First-principles data

Q: What does LDA give for akimotoite (MgSiO3) [R-3]?
A: The formation energy is -3.16 eV/atom.
Experimentally, it has a formation enthalpy of -1486.6 kJ/mol (ilmenite, 298 K).

Task: estimate the revPBE result for CuCd4As3 [#187] (at 2 GPa).
Answer: cell volume per atom 22.7 Å³ per atom

Task: estimate the LDA result for MoTeC2Se2 [#10].
Answer: average distance from the Te site to its 2 nearest neighbors 2.070 Å

Task: estimate the PBE result for TiNbGe2 [#65] (at 10 GPa).
Answer: cell volume per atom 15.6 Å³ per atom